a vacant O site near the amorphous HfO$_{2}$/monolayer WSe$_{2}$ interface (3.5 Å into the amorphous HfO2 from interface 2, at a site bonded to 4 Hf) was studied in r2SCAN+rVV10 (remark: one site in one model; one charge is only metastable; a lower structure may be missing; the same calculation in HSE06 missed its lab check), where its thermodynamic charge transition level ε(+2/0) relative to the valence band maximum of monolayer WSe$_{2}$ equals 1.76 eV.